Relaxed structures from a DFT study of these cases:
- an O vacancy with added N near the interface of orthorhombic Hf0.5Zr0.5O2(100) on amorphous Al2O3
- an O vacancy near the interface of orthorhombic Hf0.5Zr0.5O2(100) on amorphous Al2O3

They can include metastable forms and reference structures, such as a clean host or a free molecule. Learned potentials proposed many of the starting structures, and made any amorphous part.

A periodic cell (Al54Hf25O181Zr25), relaxed in r2SCAN:
285
Lattice="11.3069 0 0 0.0483 11.343 0 0 0 24.4208" pbc="T T T"
O 7.112 3.969 0.031
O 6.198 1.603 0.08
O 3.616 8.193 0.108
O 7.516 8.71 0.116
O 4.487 10.785 0.09
O 1.386 3.418 0.157
O 4.694 4.49 0.217
O 8.621 6.131 0.152
O 10.079 10.093 0.377
O 8.99 2.185 0.497
O 11.129 6.462 0.511
O 1.814 10.995 0.52
Zr 6.426 11.105 0.935
Zr 4.141 6.397 1.05
Zr 1.912 1.659 1.132
Zr 8.867 4.261 1.142
Zr 11.101 8.332 1.226
Hf 1.076 5.077 1.413
Hf 9.876 0.626 1.544
Hf 5.542 3.05 1.453
Hf 7.549 7.223 1.5
Hf 3.253 9.742 1.458
O 3.789 1.828 1.794
O 8.171 10.956 1.961
O 10.654 4.046 2.066
O 1.551 8.602 2.06
O 5.932 6.17 2.222
O 9.444 7.929 2.412
O 0.417 1.143 2.492
O 2.798 5.645 2.522
O 5.094 10.219 2.465
O 7.312 3.417 2.553
O 6.068 1.223 2.695
O 3.869 8.005 2.728
O 1.635 3.402 2.777
O 8.373 5.679 2.79
O 10.58 10.276 2.855
O 0.377 6.41 3.096
O 7.098 8.545 3.106
O 2.648 10.944 3.121
O 9.396 1.766 3.216
O 4.878 3.941 3.214
Zr 4.355 0.648 3.72
Zr 8.808 9.666 3.707
Zr 11.15 2.899 3.78
Zr 2.118 7.437 3.787
Zr 6.594 5.136 3.863
Hf 7.56 1.85 4.071
Hf 3.074 4.092 4.111
Hf 9.884 6.377 4.071
Hf 5.33 8.663 4.086
Hf 0.808 10.905 4.096
O 3.174 2.026 4.621
O 0.945 8.867 4.642
O 7.716 11.123 4.621
O 10.004 4.344 4.657
O 5.442 6.622 4.693
O 0.15 1.285 5.132
O 2.415 5.831 5.129
O 9.219 8.103 5.089
O 4.69 10.399 5.122
O 6.941 3.538 5.187
O 5.803 1.312 5.368
O 1.313 3.558 5.406
O 8.096 5.84 5.38
O 3.557 8.135 5.38
O 10.366 10.379 5.43
O 8.843 2.026 5.83
O 4.348 4.295 5.84
O 11.13 6.57 5.812
O 6.626 8.856 5.805
O 2.089 11.085 5.837
Zr 1.955 1.794 6.409
Zr 8.752 4.092 6.416
Zr 4.232 6.372 6.41
Zr 11.012 8.638 6.404
Zr 6.512 10.911 6.391
Hf 9.985 0.621 6.726
Hf 5.501 2.882 6.747
Hf 0.969 5.151 6.726
Hf 7.77 7.429 6.713
Hf 3.265 9.704 6.744
O 6.088 6.258 7.25
O 3.793 1.715 7.296
O 10.59 3.985 7.301
O 1.545 8.583 7.292
O 8.323 10.821 7.307
O 0.461 1.113 7.744
O 2.739 5.662 7.719
O 7.269 3.415 7.774
O 9.529 7.955 7.766
O 5.057 10.205 7.804
O 6.156 1.158 8.037
O 8.46 5.677 7.993
O 3.91 7.96 8.005
O 10.657 10.206 8.034
O 1.619 3.392 8.057
O 9.406 1.768 8.489
O 4.902 3.981 8.493
O 0.382 6.293 8.455
O 7.169 8.511 8.457
O 2.692 10.809 8.504
Zr 6.631 5.168 9.022
Zr 2.13 7.391 9.016
Zr 4.398 0.587 9.053
Zr 11.115 2.87 9.061
Zr 8.85 9.719 9.087
Hf 0.829 10.828 9.302
Hf 7.611 1.865 9.424
Hf 3.103 4.014 9.37
Hf 9.891 6.4 9.357
Hf 5.391 8.587 9.409
O 5.372 6.544 9.829
O 3.195 1.973 9.938
O 0.936 8.816 9.916
O 10.067 4.373 9.998
O 7.716 11.184 9.97
O 0.194 1.195 10.321
O 2.443 5.735 10.253
O 7.01 3.594 10.371
O 9.31 8.12 10.423
O 4.747 10.338 10.519
O 8.065 5.899 10.555
O 10.308 10.445 10.636
O 5.74 1.357 10.719
O 1.31 3.485 10.731
O 3.527 8.071 10.672
O 6.797 8.904 11.008
O 8.891 2.029 11.173
O 4.362 4.24 11.226
O 11.128 6.614 11.189
O 2.112 10.919 11.197
Zr 1.887 1.56 11.545
Zr 4.11 6.284 11.649
Zr 8.63 4.178 11.668
Zr 11.071 8.768 11.656
Zr 6.526 10.875 11.71
Hf 0.81 5.063 11.9
Hf 7.892 7.434 11.97
Hf 3.4 9.551 12.121
Hf 10.017 0.626 12.177
Hf 5.346 2.753 12.216
O 5.917 6.854 12.344
O 10.46 4.129 12.666
O 2.358 5.941 12.745
O 8.452 10.693 12.71
O 3.435 1.984 12.769
O 1.516 8.549 12.797
O 0.395 1.647 12.95
O 7.101 3.412 12.984
O 8.332 5.729 13.115
O 9.687 8.101 13.14
O 11.123 10.372 13.121
O 6.122 0.936 13.22
O 5.212 9.81 13.194
O 3.824 7.721 13.445
O 7.395 8.28 13.838
O 9.426 1.985 13.919
O 1.374 3.885 13.917
Al 5.637 7.819 13.897
O 2.875 10.466 13.903
Al 10.971 2.988 13.959
O 4.421 3.829 14.127
Al 2.115 7.179 14.059
Al 8.685 9.527 14.088
Al 2.904 2.92 14.189
Al 1.206 9.938 14.201
Al 7.919 2.746 14.377
O 0.319 6.385 14.475
Al 7.692 5.761 14.761
O 5.94 6.104 14.797
Al 10.191 7.375 14.752
Al 6.407 0.352 14.85
Al 4.221 9.97 15.011
Al 4.484 5.195 15.2
O 1.586 8.446 15.296
O 7.791 10.576 15.269
O 8.098 4.16 15.432
Al 0.973 4.975 15.41
O 2.766 5.837 15.363
O 10.043 9.074 15.411
O 6.989 1.839 15.51
O 5.277 8.545 15.496
O 2.364 2.123 15.56
O 10.811 3.881 15.598
O 0.778 11.001 15.64
O 8.929 6.624 15.745
O 5.021 0.001 15.81
Al 1.664 0.924 16.511
O 3.242 9.957 16.528
Al 11.023 9.987 16.596
Al 9.377 4.004 16.67
O 4.452 4.9 16.952
Al 6.122 8.165 17.003
Al 2.217 8.659 16.956
Al 8.217 10.322 16.967
Al 7.325 2.006 17.205
O 1.171 5.245 17.228
O 9.077 2.343 17.283
O 7.86 8.648 17.335
O 6.652 6.474 17.426
Al 2.929 5.678 17.474
O 9.82 10.922 17.452
Al 4.343 11.021 17.496
O 0.473 1.416 17.748
Al 8.561 6.903 17.679
O 7.301 0.31 17.758
O 3.1 7.4 17.771
O 0.727 9.194 17.819
O 2.792 0.654 17.86
O 6.444 3.233 17.935
Al 5.942 4.876 17.912
O 5.347 9.439 17.925
O 8.985 5.096 17.997
Al 10.117 1.222 18.205
O 10.336 7.172 18.256
Al 0.22 5.87 18.599
O 5.059 0.308 19.012
Al 1.643 1.108 19.175
O 3.11 5.365 19.298
Al 0.046 8.357 19.308
Al 6.893 0.118 19.472
O 1.217 7.018 19.491
Al 4.995 9.246 19.611
O 1.666 2.864 19.743
O 5.852 4.97 19.675
O 7.981 6.833 19.718
O 10.183 2.122 19.772
O 10.848 4.751 19.779
Al 3.059 7.261 19.761
O 3.216 9.226 19.835
O 4.989 7.506 19.867
O 8.754 0.181 20.039
Al 9.036 5.153 19.96
O 0.523 11.208 19.975
O 9.828 8.923 20.136
Al 3.045 3.9 20.239
O 4.44 2.852 20.312
O 8.114 3.714 20.314
Al 6.305 6.487 20.343
Al 4.438 1.099 20.447
O 6.795 1.645 20.366
Al 0.071 3.213 20.411
Al 6.264 3.396 20.447
O 6.418 10.025 20.356
O 2.756 0.569 20.515
Al 8.586 1.985 20.639
Al 2.051 10.263 20.747
Al 10.242 10.614 20.661
O 0.824 8.959 20.973
Al 8.905 7.718 21.144
O 9.313 6.009 21.567
O 3.037 7.188 21.802
O 2.509 4.309 21.933
O 5.002 0.315 21.965
O 7.743 8.728 22.044
O 0.205 2.767 22.118
O 6.418 6.277 22.078
Al 6.324 10.314 22.105
O 6.207 3.54 22.265
O 8.724 2.077 22.407
O 0.465 6.365 22.437
Al 0.275 8.125 22.408
O 2.781 10.115 22.417
O 10.295 10.589 22.412
Al 2.126 5.916 22.641
O 5.295 8.912 22.557
Al 3.59 8.57 22.801
Al 1.784 2.992 22.909
O 9.869 8.005 22.899
Al 3.642 0.156 23.108
Al 6.588 7.799 23.116
Al 10.057 6.013 23.291
O 2.73 1.616 23.385
Al 7.258 2.508 23.365
Al 10.176 2.476 23.422
Al 6.046 4.996 23.397
Al 8.849 9.601 23.407
O 7.437 10.892 23.381
O 10.034 4.235 23.769
O 0.819 8.949 23.829
Al 0.252 10.692 23.817
O 11.15 1.109 24.23
O 5.918 6.699 24.333
O 2.416 5.848 24.371
